Simulation summary

ferberite (FeWO4) (P2/c)
functional: r²SCAN+rVV10
magnetic moment: 0.7 μB per atom

CoPdNi (C2/m, #12)
functional: DFT-HSE06
magnetic moment: 1.1 μB per atom

Co₂Pd₃Ni₄ (C2/m, #12), (110) surface plane, d_slab = 10.2 Å
functional: DFT-PBEsol
magnetic moment: 0.9 μB per atom

CoNiGe (Pmc21), (100) surface, 9.4 Å film
functional: HISS
magnetic moment: 0.6 μB per atom

PtNi2Ag3O6 (C2/m)
functional: DFT-PBEsol
magnetic moment: 0.2 μB per atom

NaFeO₆I (P312, #149)
functional: DFT-r2SCAN
magnetic moment: 0.2 μB per atom

TbIr₂Ge₂, thin (100)-oriented layer, approximately 8 Å thick
functional: DFT-PBEsol
magnetic moment: 1.2 μB per atom

NiC₂N₂Se₂ (C2/m, #12)
functional: DFT-HSE06
magnetic moment: 0.3 μB per atom

CoNi₄ (I4/m, #87)
functional: mBEEF
magnetic moment: 1.0 μB per atom

Fe₃PtPd₂ (Pmmm, #47), (110) surface plane, d_slab = 4.3 Å
functional: BEEF-vdW
magnetic moment: 1.7 μB per atom

Ru₅Co₃ (P3m1, #156), (112̄0) surface plane, d_slab = 4.0 Å
functional: DFT-HSE06
remark: doubtful: the cells may be in different spin or electronic states, so their differences needn't come from the stated change
magnetic moment: 1.1 μB per atom

Ti₃CrN₄ (R3̄m, #166)
functional: DFT-HSE06
magnetic moment: 0.2 μB per atom

NbFeP (Pnma), (010) surface, 5.3 Å film
functional: DFT-PBEsol
magnetic moment: 0.2 μB per atom

PrFe2Si2 (I4/mmm), (101) surface, 3.6 Å film
functional: DFT-PBEsol
magnetic moment: 0.1 μB per atom

HfNbTi₂O₈ (Cmmm, #65)
functional: DFT-HSE06
magnetic moment: 0.1 μB per atom

MnAu₂Zn (Fm3̄m, #225), (110) surface plane, d_slab = 4.4 Å
functional: DFT-PBEsol
magnetic moment: 1.1 μB per atom

FePtCu₂ (P4mm, #99)
functional: DFT-r2SCAN
magnetic moment: 0.8 μB per atom

half-Heusler GdPdBi, (110) surface plane, d_slab = 11.8 Å
functional: PBEsol+U
magnetic moment: 2.3 μB per atom

Ni7Zn3 (C2/m), (010) surface, 5.4 Å film
functional: DFT-PBEsol
magnetic moment: 0.2 μB per atom

KOsF₆ (R3̄, #148), (112̄0) surface plane, d_slab = 7.5 Å
functional: vdW-DF-C09
magnetic moment: 0.4 μB per atom

TlCuBiCl₆ (C2, #5), (100) surface plane, d_slab = 10.4 Å
functional: r²SCAN+rVV10
magnetic moment: 0.1 μB per atom

C38-type MnAlGe
functional: r²SCAN-L
magnetic moment: 0.6 μB per atom
experimental value: saturation moment per atom = 0.567 μB (Cu2Sb type)

BaFe2Si2 (I4/mmm), (100) surface, 8.1 Å film
functional: HSE12
magnetic moment: 1.0 μB per atom

TiIn, thin (001)-oriented layer, approximately 10 Å in thickness, {10-10}-oriented in the parent hexagonal frame, cadmium in place of the outermost indium
functional: DFT-HSE06
magnetic moment: 0.8 μB per atom

Fe3Co4 (I4/mmm)
functional: AM05
magnetic moment: 2.1 μB per atom

Fe₄PdNi₇ (P1̄, #2), (001) surface plane, d_slab = 18.4 Å
functional: DFT-PBEsol
magnetic moment: 1.3 μB per atom

HfCo4As2 (P42/mnm)
functional: DFT-PBEsol
magnetic moment: 0.3 μB per atom

Y₂Sb, thin (001)-oriented layer, t ≈ 8 Å, outermost Y atoms replaced with Er
functional: DFT-PBEsol
magnetic moment: 0.7 μB per atom

Mn2Ni4Zn3 (C2/m)
functional: HSEsol
magnetic moment: 1.1 μB per atom

TiPtCo₂ (P2₁/m, #11)
functional: BLYP
magnetic moment: 0.5 μB per atom

RbMgMnCl₆ (C2, #5), (100) surface plane, d_slab = 13.0 Å
functional: DFT-PBEsol
magnetic moment: 0.4 μB per atom

CrAg₃S₄ (Fmm2, #42)
functional: DFT-PBEsol
magnetic moment: 0.1 μB per atom